Simulation summary

SrZn4Si3 (P4/mmm), neutral Zn interstitial, 32-atom cell; DFT-r2SCAN; largest shift of a host atom 0.074 Å
Y2SnC (R-3m), neutral H interstitial, 28-atom cell; DFT-r2SCAN; largest shift of a host atom 0.116 Å
SiCl2 (Pnma), neutral Li interstitial, 24-atom cell; r2SCAN+D3(BJ); largest shift of a host atom 0.298 Å
Bi2Sb4SeTe8 (P3m1), neutral Cu interstitial, 45-atom cell; r2SCAN+D3(BJ); largest shift of a host atom 0.194 Å
Ta2Nb2MoP5 (No. 187), neutral Ta interstitial, 30-site supercell; DFT-r2SCAN; largest shift of a host atom 2.171 Å
Y4FeGa12 (No. 229), neutral Ga vacancy (5-fold site), 34-site supercell; DFT-r2SCAN; largest shift of a host atom 0.102 Å
Hf3N2O3 (No. 36), neutral N interstitial, 32-site supercell; DFT-HSE06; largest shift of a host atom 0.658 Å
BaAl2Sn2 (No. 139), neutral Ba vacancy, 25-site supercell; DFT-PBEsol; largest shift of a host atom 0.084 Å